crystal & functional & remark & reaction energy for separately adsorbed reactants and products [eV] \\
\hline
carbon-depositing step CHC* → CH* + C* on the (10$\bar{1}$5) face of ruthenium & RPBE//rev-vdW-DF2 & not checked against measurements & 0.22 \\